Calculated properties

| Compound | Symmetry | System | Theory | Result |
|---|---|---|---|---|
| VCr3 | Fm-3m | - | r2SCAN | K0 115 GPa |
| Y3Ni2Ga7 | Cmmm | (151) surface, no spin | r2SCAN | surface energy σ 1.3 J/m2 |